Calculated properties

| formula | symmetry | lab value | method | result |
|---|---|---|---|---|
| chalcopyrite CdSiSb2 | - | - | HSE06 | calculated least direct gap 0.95 eV |
| Ag3NbO4 | P2/c | - | HSE06 | calculated least direct gap 2.21 eV |
| CoGaF7 | P-1 | - | r2SCAN+U | calculated least direct gap 0.80 eV |
| AgInSiTe4 | I-4 | - | HSE06+D3 | calculated least direct gap 1.83 eV; density 6.04 g/cm³ |
| ilmenite MgTiO3 | - | band gap 3.7 eV (298 K) | PBE | calculated least direct gap 3.60 eV |
| As2TeSe2 | R3m | As2TeSe2 (amorphous): optical gap 1.01 eV (optical absorption edge) | HSE06 | calculated least direct gap 0.93 eV; calculated band gap with spin-orbit coupling 0.72 eV |
| AgAl3Te5 | P1 | - | HSE06 | calculated least direct gap 2.45 eV |
| CsSrBrCl2 | Cmcm | - | HSE06 | calculated least direct gap 6.09 eV |